a collision-limit estimate on ωB97M-V//PBE0-D3(BJ) run on gas-phase reaction GaBr2 → GaBr + Br (remark: not checked against measurements) finished: log₁₀ of the upper-bound high-pressure-limit rate coefficient in s⁻¹ at 200 °C = 0.1, log₁₀ of the upper-bound high-pressure-limit rate coefficient in s⁻¹ at 300 °C = 2.7, log₁₀ of the upper-bound high-pressure-limit rate coefficient in s⁻¹ at 400 °C = 4.5
DFT-r2SCAN run on cubic Y2O3, Va_O, net charge 0 e (remark: such values missed their lab check) finished: O 1s ΔBE (initial state, defective minus perfect crystal, 4-atom average at 2.9 Å from the defect center) = 0.06 eV, O 1s EB(defective) − EB(pristine) in the initial-state picture for an atom 3.1 Å from the defect centre = -0.02 eV, O 1s ΔBE (initial state, defective minus perfect crystal, 4-atom average at 3.5 Å from the defect center) = 0.00 eV, O 1s ΔBE (initial state, defective minus perfect crystal, 2-atom average at 3.7 Å from the defect center) = -0.01 eV, O 1s EB(defective) − EB(pristine) in the initial-state picture for an atom 3.9 Å from the defect centre = 0.02 eV, O 1s ΔBE (initial state, defective minus perfect crystal, 2-atom average at 4.6 Å from the defect center) = 0.08 eV
PBEsol at r2SCAN's lattice run on diamond cubic Si in No. 227, Te_Si-C_i pair, charge +2, C1 symmetry, local vibrational mode: the 2nd highest of 5 finished: harmonic vibrational frequency (64-site supercell, single k-point) = 724 cm⁻¹
ωB97M-V/C-PCM//B3LYP-D4 run on HF2⁻ attack on a Si(CH3)(NH2)2-NHSiH3 cluster representing SiCN with Si–N bond rupture in aqueous medium, associative attack at 1 molar etchant, with 3 more water molecules included explicitly (remark: this method missed its lab check) finished: complexation free energy at 25 °C (reactant complex minus separated reactants) = 37.5 kJ/mol, relative Gibbs energy of TS1 (Si-F formation, 25 °C, separated reactants taken as zero) = 52.2 kJ/mol, free-energy difference at 25 °C (first intermediate, an adduct, minus separated reactants) = -8.8 kJ/mol, G_rel of intermediate 2 (adduct, 25 °C, reference: reactants at infinite separation) = 63.4 kJ/mol, Int3 adduct free energy vs. free reactants (25 °C) = 23.7 kJ/mol, ΔG_TS4 relative to the sum of the isolated reactants (Si-N scission, T = 25 °C) = 39.1 kJ/mol
r2SCAN+rVV10 run on otherwise H-covered Si(001)-2×1, with one C atom just under the site, reaction SiHCl3(g) → SiHCl2* + Cl* (dissociative adsorption) at the two atoms of one dimer (bare Si and bare Si), 2.36 nm² cell finished: transition-state interatomic distance of the Si–Si bond made in the reaction = 3.11 angstrom, d(Cl–Si) at the TS (bond formed) = 2.42 angstrom, R(Si-Cl) in the transition-state geometry, bond broken = 2.16 angstrom, lower bound on the imaginary frequency of the transition state = 102 cm⁻¹
DFT-r2SCAN run on amorphous In-Ga oxide (In:Ga = 1:2), O atom (bonded to 2 In and 1 Ga; 2.70 Å from the defect) at an O vacancy holding two H (charge +2; as one H on metal and a hydroxyl; the missing O was bonded to 1 In and 2 Ga; nearest metals Ga at 1.8 Å, In at 2.1 Å, Ga at 2.2 Å, In at 3.3 Å and Ga at 3.6 Å) (remark: such values missed their lab check; a learned potential made the glass; the structure isn't a minimum in HSE06) finished: NQCC C_Q for ¹⁷O = 4.81 MHz, quadrupolar asymmetry parameter ηQ = 0.35
ωB97M-V/SMD//B3LYP-D4 with no outer waters run on aqueous [Si(C2H3O2)2(OH)4]²⁻, octahedral, singlet, ligand bound by 2 carboxyl O; ligand, in any protonation state: acetate finished: highest occupied MO energy = -9.628 eV, E_LUMO (possibly a diffuse state) = 0.963 eV, implicit-solvent free energy of solvation = -860.1 kJ/mol, dipole moment about the center of mass = 10.20 D
r2SCAN+rVV10 run on clean (0001) surface of cobalt, F atom (bonded to Mo, and to Co of the surface; one of 3 alike) of intact adsorbed MoF6, adsorbate coverage of 1.19 per nm² (remark: at best metastable, as a reacted form is lower) finished: F–Mo bond length = 1.97 angstrom, F–Co bond length to the surface = 2.03 angstrom, height h above the top non-H atom of the adsorbate-free slab = 2.1 angstrom